Relaxed structures from a DFT study of the reaction SnH3* + H* → SnH2* + H2(g) (elimination from an adsorbed fragment; the group's H leaves with the other site's H) at two bonded surface atoms (Ge-SnH3 and Ge-H) on otherwise H-covered Si(110)

They can include metastable forms, forms that only their symmetry keeps from distorting, and reference structures, such as a clean host or a free molecule. Many lattices were held, and may come from another functional. Learned potentials proposed many of the starting structures, and made any amorphous part.

A slab (2 Ge, 26 H, 58 Si and 1 Sn atoms), relaxed in r2SCAN+rVV10 with the first 24 atoms held:
87
Lattice="11.5311 0 0 0 10.8716 0 0 0 25" pbc="T T F"
H 0 0.499 6
H 3.844 0.499 6
H 7.687 0.499 6
H 1.922 3.578 6
H 5.766 3.578 6
H 9.609 3.578 6
H 0 5.934 6
H 3.844 5.934 6
H 7.687 5.934 6
H 1.922 9.014 6
H 5.766 9.014 6
H 9.609 9.014 6
Si 0 1.359 7.217
Si 3.844 1.359 7.217
Si 7.687 1.359 7.217
Si 1.922 2.718 7.217
Si 5.766 2.718 7.217
Si 9.609 2.718 7.217
Si 0 6.795 7.217
Si 3.844 6.795 7.217
Si 7.687 6.795 7.217
Si 1.922 8.154 7.217
Si 5.766 8.154 7.217
Si 9.609 8.154 7.217
Si 0.001 -0.001 9.126
Si 3.846 0.002 9.13
Si 7.684 0.001 9.13
Si 1.923 4.076 9.129
Si 5.765 4.074 9.137
Si 9.607 4.076 9.127
Si -0.001 5.429 9.124
Si 3.844 5.432 9.126
Si 7.687 5.432 9.126
Si 1.923 9.516 9.126
Si 5.765 9.513 9.13
Si 9.608 9.518 9.124
Si 0 1.364 11.039
Si 1.924 2.716 11.046
Si 9.607 2.716 11.043
Si 3.842 6.794 11.039
Si 7.691 6.797 11.036
Si 11.528 6.789 11.037
Si 1.916 8.146 11.034
Si 5.766 8.148 11.045
Si 9.613 8.152 11.033
Si 3.848 1.359 11.051
Si 7.683 1.359 11.051
Si 5.766 2.724 11.069
Si 1.913 9.509 12.945
Si 9.618 9.517 12.944
Si 3.843 10.842 12.948
Si 0.002 0.008 12.953
Si 1.917 4.077 12.964
Si 5.768 4.11 12.981
Si 9.609 4.072 12.962
Si 3.834 5.443 12.961
Si 7.698 5.446 12.956
Si 11.528 5.436 12.959
Si 5.768 9.491 12.974
Si 7.688 10.857 12.96
Ge 3.82 1.345 14.892
Si 7.709 1.34 14.873
Si 11.523 1.365 14.871
Si 1.89 2.726 14.881
Ge 5.796 2.747 14.944
Si 9.607 2.702 14.87
Si -0.001 6.807 14.865
Si 3.823 6.81 14.866
Si 7.715 6.814 14.86
Si 5.768 8.122 14.893
Si 1.911 8.158 14.858
Si 9.623 8.164 14.854
H 3.816 0.451 16.146
H 7.71 0.48 16.096
H 11.527 0.487 16.08
H 1.892 3.599 16.094
H 9.6 3.574 16.085
H 3.755 5.925 16.067
H 7.791 5.934 16.063
H 11.527 5.941 16.083
H 1.911 9.033 16.07
H 5.767 8.999 16.103
H 9.62 9.037 16.067
Sn 5.81 3.78 17.356
H 5.824 5.481 17.504
H 7.2 3.16 18.144
H 4.416 3.182 18.156

A slab (2 Ge, 26 H, 58 Si and 1 Sn atoms), relaxed in r2SCAN+rVV10 with the first 24 atoms held:
87
Lattice="11.5311 0 0 0 10.8716 0 0 0 25" pbc="T T F"
H 0 0.499 6
H 3.844 0.499 6
H 7.687 0.499 6
H 1.922 3.578 6
H 5.766 3.578 6
H 9.609 3.578 6
H 0 5.934 6
H 3.844 5.934 6
H 7.687 5.934 6
H 1.922 9.014 6
H 5.766 9.014 6
H 9.609 9.014 6
Si 0 1.359 7.217
Si 3.844 1.359 7.217
Si 7.687 1.359 7.217
Si 1.922 2.718 7.217
Si 5.766 2.718 7.217
Si 9.609 2.718 7.217
Si 0 6.795 7.217
Si 3.844 6.795 7.217
Si 7.687 6.795 7.217
Si 1.922 8.154 7.217
Si 5.766 8.154 7.217
Si 9.609 8.154 7.217
Si 3.844 0.007 9.142
Si 1.922 4.07 9.133
Si 5.764 4.076 9.126
Si 9.611 4.08 9.126
Si 0.006 5.436 9.13
Si 3.841 5.433 9.125
Si 7.686 5.433 9.123
Si 1.925 9.518 9.125
Si 5.762 9.517 9.129
Si 9.612 9.516 9.127
Si 0.002 10.87 9.126
Si 7.687 10.869 9.128
Si 11.529 1.348 11.048
Si 7.686 1.352 11.05
Si 1.923 2.707 11.05
Si 5.755 2.702 11.033
Si 9.61 2.707 11.032
Si 0.017 6.8 11.046
Si 3.84 6.806 11.03
Si 7.687 6.819 11.021
Si 9.622 8.15 11.04
Si 3.839 1.341 11.085
Si 1.93 8.176 11.052
Si 5.758 8.169 11.056
Si 5.753 4.098 12.918
Si 9.627 4.072 12.94
Si 3.822 5.435 12.932
Si 7.691 5.408 12.895
Si 1.928 4.041 12.98
Si 0.02 5.423 12.951
Si 5.73 9.541 12.973
Si 9.61 9.493 12.968
Si 1.952 9.556 12.964
Si 7.689 10.848 12.965
Si 0.003 10.868 12.976
Si 3.849 0.096 13.092
Ge 5.727 2.659 14.829
Si 9.651 2.704 14.842
Si 3.789 6.802 14.836
Si 7.643 6.815 14.753
Si 0.049 1.385 14.868
Si 7.739 1.366 14.851
Si 2.004 2.678 14.894
Si 0.007 6.778 14.867
Si 5.715 8.138 14.87
Si 9.609 8.103 14.887
Si 1.893 8.171 14.855
Ge 3.812 1.123 15.343
H 9.629 3.594 16.046
H 7.592 5.81 15.992
H 3.745 5.925 16.043
H 7.718 0.521 16.086
H 11.523 0.509 16.08
H 1.857 3.616 16.057
H 0.028 5.918 16.088
H 5.78 8.947 16.123
H 1.909 9.004 16.095
H 9.552 8.953 16.113
Sn 6.431 4.304 16.775
H 5.487 5.442 17.652
H 7.717 3.857 17.833
H 4.826 2.246 18.071
H 5.027 2.608 18.698

A slab (2 Ge, 24 H, 58 Si and 1 Sn atoms), relaxed in r2SCAN+rVV10 with the first 24 atoms held:
85
Lattice="11.5311 0 0 0 10.8716 0 0 0 25" pbc="T T F"
H 0 0.499 6
H 3.844 0.499 6
H 7.687 0.499 6
H 1.922 3.578 6
H 5.766 3.578 6
H 9.609 3.578 6
H 0 5.934 6
H 3.844 5.934 6
H 7.687 5.934 6
H 1.922 9.014 6
H 5.766 9.014 6
H 9.609 9.014 6
Si 0 1.359 7.217
Si 3.844 1.359 7.217
Si 7.687 1.359 7.217
Si 1.922 2.718 7.217
Si 5.766 2.718 7.217
Si 9.609 2.718 7.217
Si 0 6.795 7.217
Si 3.844 6.795 7.217
Si 7.687 6.795 7.217
Si 1.922 8.154 7.217
Si 5.766 8.154 7.217
Si 9.609 8.154 7.217
Si 3.843 0.007 9.14
Si 1.921 4.069 9.133
Si 5.763 4.075 9.126
Si 9.611 4.08 9.126
Si 0.006 5.436 9.13
Si 3.841 5.432 9.125
Si 7.685 5.431 9.121
Si 1.925 9.517 9.125
Si 5.76 9.517 9.127
Si 9.612 9.517 9.127
Si 0.002 10.87 9.125
Si 7.686 10.868 9.127
Si 11.529 1.346 11.048
Si 7.685 1.351 11.047
Si 5.753 2.7 11.033
Si 9.61 2.704 11.03
Si 0.017 6.801 11.046
Si 3.839 6.805 11.031
Si 7.685 6.819 11.017
Si 9.622 8.149 11.039
Si 3.838 1.338 11.085
Si 1.924 2.706 11.051
Si 1.931 8.178 11.054
Si 5.755 8.168 11.052
Si 5.752 4.092 12.921
Si 9.626 4.07 12.937
Si 0.019 5.421 12.949
Si 3.823 5.433 12.932
Si 7.689 5.404 12.889
Si 1.927 4.04 12.982
Si 5.727 9.542 12.967
Si 9.607 9.492 12.967
Si 1.953 9.556 12.967
Si 7.686 10.848 12.963
Si 0.002 10.865 12.977
Si 3.85 0.1 13.095
Si 7.642 6.823 14.736
Si 7.736 1.363 14.849
Ge 5.726 2.661 14.842
Si 9.649 2.701 14.837
Si 3.791 6.802 14.836
Si 0.047 1.385 14.866
Si 2.004 2.676 14.894
Si 0.007 6.774 14.865
Si 5.713 8.143 14.864
Si 9.611 8.101 14.887
Si 1.893 8.168 14.856
Ge 3.807 1.117 15.355
H 9.627 3.591 16.04
H 7.584 5.81 15.983
H 3.755 5.929 16.046
H 7.72 0.515 16.081
H 11.519 0.509 16.078
H 1.851 3.611 16.057
H 0.026 5.915 16.088
H 9.545 8.949 16.115
H 1.903 8.997 16.098
H 5.793 8.954 16.115
Sn 6.465 4.323 16.761
H 5.499 5.425 17.663
H 7.746 3.867 17.821

A slab (2 Ge, 24 H, 58 Si and 1 Sn atoms), relaxed in r2SCAN+rVV10 with the first 24 atoms held:
85
Lattice="11.5311 0 0 0 10.8716 0 0 0 25" pbc="T T F"
H 0 0.499 6
H 3.844 0.499 6
H 7.687 0.499 6
H 1.922 3.578 6
H 5.766 3.578 6
H 9.609 3.578 6
H 0 5.934 6
H 3.844 5.934 6
H 7.687 5.934 6
H 1.922 9.014 6
H 5.766 9.014 6
H 9.609 9.014 6
Si 0 1.359 7.217
Si 3.844 1.359 7.217
Si 7.687 1.359 7.217
Si 1.922 2.718 7.217
Si 5.766 2.718 7.217
Si 9.609 2.718 7.217
Si 0 6.795 7.217
Si 3.844 6.795 7.217
Si 7.687 6.795 7.217
Si 1.922 8.154 7.217
Si 5.766 8.154 7.217
Si 9.609 8.154 7.217
Si 0.002 0.004 9.125
Si 3.846 0.01 9.144
Si 7.682 0.006 9.126
Si 1.927 4.071 9.127
Si 5.763 4.066 9.146
Si 9.607 4.072 9.126
Si -0.001 5.42 9.118
Si 3.846 5.429 9.126
Si 7.686 5.428 9.126
Si 1.923 9.52 9.125
Si 5.764 9.518 9.126
Si 9.61 9.527 9.118
Si 0.002 1.359 11.045
Si 7.685 1.363 11.046
Si 1.925 2.713 11.046
Si 9.609 2.716 11.044
Si 3.841 6.802 11.031
Si 7.702 6.81 11.023
Si 11.52 6.787 11.021
Si 1.908 8.137 11.021
Si 5.77 8.146 11.031
Si 9.62 8.161 11.021
Si 3.846 1.349 11.095
Si 5.764 2.727 11.096
Si 1.909 4.102 12.936
Si 11.518 5.447 12.946
Si 9.622 9.501 12.948
Si 7.7 10.847 12.938
Si 9.605 4.078 12.96
Si 5.78 4.179 12.969
Si 3.826 5.469 12.96
Si 7.716 5.482 12.952
Si 1.894 9.463 12.952
Si 5.787 9.478 12.961
Si 3.831 10.765 12.966
Si 0.005 10.868 12.96
Ge 3.813 1.334 14.843
Si 7.7 1.337 14.829
Si 1.904 2.742 14.827
Si 0.007 1.378 14.86
Si 9.604 2.695 14.86
Ge 5.809 2.768 14.87
Si 3.838 6.81 14.884
Si 7.703 6.813 14.884
Si 11.521 6.79 14.873
Si 1.907 8.131 14.882
Si 5.772 8.136 14.885
Si 9.619 8.155 14.872
H 7.682 0.473 16.049
H 1.927 3.605 16.047
H 0.03 0.519 16.084
H 9.585 3.555 16.082
H 3.841 5.913 16.081
H 7.715 5.91 16.075
H 11.504 5.899 16.073
H 1.894 9.034 16.074
H 5.768 9.033 16.082
H 9.637 9.045 16.074
Sn 4.792 2.025 17.173
H 5.889 1.123 18.132
H 3.727 2.978 18.118

A slab (2 Ge, 24 H, 58 Si and 1 Sn atoms), relaxed in r2SCAN+rVV10 with the first 24 atoms held:
85
Lattice="11.5311 0 0 0 10.8716 0 0 0 25" pbc="T T F"
H 0 0.499 6
H 3.844 0.499 6
H 7.687 0.499 6
H 1.922 3.578 6
H 5.766 3.578 6
H 9.609 3.578 6
H 0 5.934 6
H 3.844 5.934 6
H 7.687 5.934 6
H 1.922 9.014 6
H 5.766 9.014 6
H 9.609 9.014 6
Si 0 1.359 7.217
Si 3.844 1.359 7.217
Si 7.687 1.359 7.217
Si 1.922 2.718 7.217
Si 5.766 2.718 7.217
Si 9.609 2.718 7.217
Si 0 6.795 7.217
Si 3.844 6.795 7.217
Si 7.687 6.795 7.217
Si 1.922 8.154 7.217
Si 5.766 8.154 7.217
Si 9.609 8.154 7.217
Si 3.843 0.007 9.14
Si 1.922 4.069 9.134
Si 5.763 4.075 9.126
Si 9.612 4.08 9.126
Si 0.007 5.436 9.13
Si 3.841 5.433 9.125
Si 7.685 5.431 9.121
Si 1.925 9.517 9.125
Si 5.76 9.517 9.127
Si 9.612 9.517 9.126
Si 0.002 10.87 9.126
Si 7.686 10.868 9.128
Si 11.529 1.346 11.049
Si 7.685 1.352 11.048
Si 5.753 2.7 11.033
Si 9.611 2.705 11.03
Si 0.019 6.802 11.047
Si 3.84 6.805 11.031
Si 7.686 6.821 11.015
Si 9.623 8.149 11.039
Si 3.839 1.337 11.086
Si 1.924 2.706 11.052
Si 1.932 8.178 11.054
Si 5.756 8.169 11.053
Si 5.753 4.093 12.92
Si 9.629 4.071 12.937
Si 0.02 5.422 12.949
Si 3.824 5.434 12.932
Si 7.691 5.404 12.885
Si 1.928 4.04 12.983
Si 5.728 9.544 12.968
Si 9.607 9.493 12.967
Si 1.954 9.557 12.968
Si 7.687 10.85 12.963
Si 0.002 10.865 12.978
Si 3.85 0.101 13.097
Si 7.643 6.827 14.729
Si 7.738 1.366 14.85
Ge 5.727 2.662 14.841
Si 9.651 2.703 14.837
Si 3.79 6.803 14.836
Si 0.048 1.385 14.867
Si 2.004 2.676 14.895
Si 0.009 6.775 14.867
Si 5.713 8.144 14.866
Si 9.612 8.103 14.888
Si 1.893 8.17 14.857
Ge 3.807 1.118 15.357
H 9.631 3.594 16.04
H 7.587 5.81 15.971
H 3.755 5.931 16.047
H 7.723 0.518 16.082
H 11.518 0.509 16.079
H 1.849 3.611 16.058
H 0.028 5.917 16.09
H 9.543 8.949 16.116
H 1.904 8.998 16.1
H 5.796 8.953 16.117
Sn 6.47 4.334 16.752
H 5.508 5.448 17.643
H 7.752 3.89 17.817
